First-principles data

crystal  space group  system  functional  remark  result
bare Si0.5Ge0.5(100) in the p(2×2) buckled-dimer reconstruction  -  C atom (in C8H13Pt; bonded to 3 H and C) of reacted Pt(MeCp)Me3 (split into C8H13Pt (on Ge and Si) and CH3 (on Si)), coverage 0.82 per nm²  r2SCAN on r2SCAN+rVV10 geometries  one random arrangement of the alloy; other products may be lower  Bader charge of C (ground state) -0.05 e; Bader charge of C (with the core hole, counting its charge) -1.16 e; adsorbate's gain of Bader electrons with the core hole (which overstates the charge transfer) 0.28
clean (111) surface of palladium  -  C atom (in C2H5Zn; bonded to 2 H, C and Zn) of the adsorbed product of the step ZnEt2 → ZnEt* + Et*, coverage 0.95 per nm²  r2SCAN on r2SCAN+rVV10 geometries  the product may have lower forms  Bader charge of C (ground state) -0.30 e; Bader charge of C (with the core hole, counting its charge) -1.11 e; adsorbate's gain of Bader electrons with the core hole (which overstates the charge transfer) 0.65
AlTi2N  P63/mmc  C bound to the N vacancy, C next to 6 Ti  r2SCAN  -  Bader charge of C -2.02 e; Bader volume of C 12.4 Å³
Ru(0001)-(2×2) with 0.25 ML of O in hcp sites  -  C atom (in C2H5; bonded to 3 H and C) of reacted ZnEt2 (split into C2H5Zn (on Ru) and C2H5 (on Ru)), coverage 0.57 per nm²  r2SCAN on r2SCAN+rVV10 geometries  other products may be lower  Bader charge of C (ground state) 0.00 e; Bader charge of C (with the core hole, counting its charge) -1.10 e; adsorbate's gain of Bader electrons with the core hole (which overstates the charge transfer) 0.52
hydroxyl-covered monoclinic ZrO2(-111) with a bridging OH density of 4.5 × 10¹⁴ cm⁻²  -  C atom (bonded to 2 H, C and I) of intact adsorbed EtI, coverage 0.75 per nm²  r2SCAN on r2SCAN+rVV10 geometries  -  Bader charge of C (ground state) -0.15 e; Bader charge of C (with the core hole, counting its charge) -1.08 e; adsorbate's gain of Bader electrons with the core hole (which overstates the charge transfer) 0.17
hydroxylated m-HfO2(-111) with 2.3 terminal OH, 2.3 bridging OH and 2.3 H2O per nm²  -  C atom (in C4H10AlO; bonded to H, O and 2 C) of the adsorbed product of the step O-H* + AlMe2(OiPr) → O-AlMe(OiPr)* + CH4, coverage 0.76 per nm²  r2SCAN on r2SCAN+rVV10 geometries  the product may have lower forms  Bader charge of C (ground state) 0.54 e; Bader charge of C (with the core hole, counting its charge) -0.56 e; adsorbate's gain of Bader electrons with the core hole (which overstates the charge transfer) 0.14
fluorine-passivated Si(100)-2×1 surface with a single F on every dimer atom  -  C atom (in C5H2F6O2; bonded to H and 2 C) of reacted hexafluoroacetylacetone (enol) (inserted into a surface Si-Si bond), coverage 0.85 per nm²  r2SCAN on r2SCAN+rVV10 geometries  other products may be lower  Bader charge of C (ground state) 0.02 e; Bader charge of C (with the core hole, counting its charge) -1.21 e; adsorbate's gain of Bader electrons with the core hole (which overstates the charge transfer) 0.20
amorphous Si3N4 surface bearing 4.3 F nm⁻² and 4.3 NH nm⁻²  -  C atom (in C2H3O2; bonded to 2 O and C) of reacted acetic acid (split into C2H3O2 (on Si) and H (on N)), coverage 0.86 per nm²  r2SCAN on r2SCAN+rVV10 geometries  one small patch, and a learned potential made the glass; the surface is metastable, as it has a lower form; other products may be lower  Bader charge of C (ground state) 1.61 e
α-cristobalite SiO2(101) with 4.9 single silanols per nm²  -  C atom (in C4H9O2Sb; bonded to 2 H, O and C) of the adsorbed product of the step O-Sb(OEt)2* + H → O-Sb(OEt)(OCHMe)* + H2 (earlier: Sb(OEt)3 binds at O-H and loses OEt as EtOH), coverage 0.61 per nm²  r2SCAN on r2SCAN+rVV10 geometries  the product may have lower forms; less sure, as electrons probably drifted into a level that the hole pulls down  Bader charge of C (with the core hole, counting its charge) -0.56 e; adsorbate's gain of Bader electrons with the core hole (which overstates the charge transfer) 0.10
one additional C atom incorporated in an amorphous Ti42C17N41 matrix  -  in one cell, at the most stable site, with nearby atoms C 1.32, Ti 2.12, Ti 2.13, Ti 2.14, Ti 2.29 Å away  r2SCAN  a most stable site has a host atom moved to another place, and a lower one may have been missed; a learned potential made the glass  Bader charge of C -1.25 e; rough partial volume of C 10.5 Å³; largest displacement of a host atom (one of N) 2.63 Å
surface-hydroxylated (0001) α-Al2O3 (areal density of bridging OH = 15.3 nm⁻²)  -  C atom (in C10H14IrO4; bonded to H and 2 C; C-C 1.40 Å) of the adsorbed product of the step O-H* + Ir(acac)3 → O-Ir(acac)2* + Hacac, coverage 0.73 per nm²  r2SCAN on r2SCAN+rVV10 geometries  the product may have lower forms  Bader charge of C (ground state) 0.07 e
clean (111) surface of iridium  -  C atom (in C5H7CuO2; bonded to O and 2 C; one of 2 alike) of the adsorbed product of the step Cu(acac)2 → Cu(acac)* + acac*, coverage 0.98 per nm²  r2SCAN on r2SCAN+rVV10 geometries  the product may have lower forms; a charge-transfer final state, so the main line may lie higher  Bader charge of C (with the core hole, counting its charge) -0.39 e; adsorbate's gain of Bader electrons with the core hole (which overstates the charge transfer) 0.87
fluorinated anatase TiO2(101), with 5.2 terminal F and 5.2 bridging F per nm²  -  C atom (bonded to H, N and C; one of 2 alike) of intact adsorbed pyridine, coverage 0.86 per nm²  r2SCAN on r2SCAN+rVV10 geometries  -  Bader charge of C (ground state) 0.54 e; Bader charge of C (with the core hole, counting its charge) -0.68 e; adsorbate's gain of Bader electrons with the core hole (which overstates the charge transfer) 0.16
ZB GaAs  -  arsenic-carbon pair (As_Ga–C_As), charge +1, atom: C with 1 As at 2.01 Å and 3 Ga at 2.12 Å, part of the defect  r2SCAN  -  Bader charge of C (ground state) -1.12 e
bare θ-TaN(0001), ending in Ta  -  C atom (in C2H5; bonded to 2 H and C, and to 3 Ta of the surface) of reacted EtSH (split into C2H5 (on Ta), S (on Ta) and H (on Ta)), coverage 1.12 per nm²  r2SCAN on r2SCAN+rVV10 geometries  the surface is metastable, as it has a lower form; other products may be lower  Bader charge of C (ground state) -0.63 e; Bader charge of C (with the core hole, counting its charge) -1.27 e; adsorbate's gain of Bader electrons with the core hole (which overstates the charge transfer) 0.68
hydroxylated w-ZnO(10-10), 3.0 OH_t + 3.0 OH_b + 3.0 H2O per nm²  -  C atom (in C4H10AlO; bonded to 3 H and Al) of the adsorbed product of the step O-H* + AlMe2(OiPr) → O-AlMe(OiPr)* + CH4, coverage 0.75 per nm²  r2SCAN on r2SCAN+rVV10 geometries  the product may have lower forms  Bader charge of C (ground state) -0.70 e; Bader charge of C (with the core hole, counting its charge) -1.34 e; adsorbate's gain of Bader electrons with the core hole (which overstates the charge transfer) 0.10
clean (111) surface of aluminum  -  C atom (bonded to H, O and 2 C) of intact adsorbed iPrOH, coverage 0.91 per nm²  r2SCAN on r2SCAN+rVV10 geometries  -  Bader charge of C (ground state) 0.41 e
bare TiN(100) surface  -  C atom (bonded to H, 2 C and Ru; one of 5 alike) of intact adsorbed RuCpEt(CO)2, coverage 0.86 per nm²  r2SCAN on r2SCAN+rVV10 geometries  the hole is probably overscreened in this small cell; a charge-transfer final state, so the main line may lie higher  Bader charge of C (with the core hole, counting its charge) -1.27 e; adsorbate's gain of Bader electrons with the core hole (which overstates the charge transfer) 0.79
pristine (0001) facet of hexagonal-phase La2O3  -  C atom (in CHO2; bonded to H and 2 O) of reacted HCOOH (split into CHO2 (on La) and H (on O)), coverage 0.83 per nm²  r2SCAN on r2SCAN+rVV10 geometries  other products may be lower; a little less sure, as it converged slowly  Bader charge of C (with the core hole, counting its charge) 0.48 e; adsorbate's gain of Bader electrons with the core hole (which overstates the charge transfer) 0.22
one additional C atom incorporated in an amorphous W64B20N16 matrix  -  in one cell, at the most stable site, with nearby atoms W 2.12, W 2.12, W 2.13, W 2.13, W 2.21, W 2.21 Å away  r2SCAN  a learned potential made the glass  Bader charge of C -1.62 e; rough partial volume of C 4.3 Å³; largest displacement of a host atom (one of B) 0.38 Å
clean (110) surface of molybdenum  -  C atom (bonded to H and 2 C, and to 2 Mo of the surface) of intact adsorbed Mo(C6H6)2, coverage 0.89 per nm²  r2SCAN on r2SCAN+rVV10 geometries  partly dissociated, with a bond stretched by over 18%  Bader charge of C (ground state) -0.37 e; Bader charge of C (with the core hole, counting its charge) -1.17 e; adsorbate's gain of Bader electrons with the core hole (which overstates the charge transfer) 0.85
amorphous InGaZnO4 with a surface OH density of 6.9 nm⁻²  -  C atom (bonded to 3 H and C) of intact adsorbed Pt(MeCp)Me3, coverage 0.86 per nm²  r2SCAN on r2SCAN+rVV10 geometries  one small patch, and a learned potential made the glass; the surface is metastable, as it has a lower form; partly dissociated, with a bond stretched by over 18%; a bond of the surface opens  Bader charge of C (ground state) -0.01 e; Bader charge of C (with the core hole, counting its charge) -1.15 e; adsorbate's gain of Bader electrons with the core hole (which overstates the charge transfer) 0.14
bare Cu(111)  -  C atom (in a molecule with no bond to the surface; bonded to H, N and C; one of 2 alike) of intact adsorbed pyrrole, coverage 1.14 per nm²  r2SCAN on r2SCAN+rVV10 geometries  -  Bader charge of C (ground state) 0.29 e; range of the initial-state C 1s shifts over the like atoms (highest less lowest) 0.05 eV
clean β-Ga2O3(010) surface  -  C atom (bonded to H and 2 C; one of 3 alike) of intact adsorbed pyridine, coverage 0.73 per nm²  r2SCAN on r2SCAN+rVV10 geometries  the surface is metastable, as it has a lower form  Bader charge of C (ground state) 0.04 e; Bader charge of C (with the core hole, counting its charge) -1.26 e; adsorbate's gain of Bader electrons with the core hole (which overstates the charge transfer) 0.21; range of the initial-state C 1s shifts over the like atoms (highest less lowest) 0.30 eV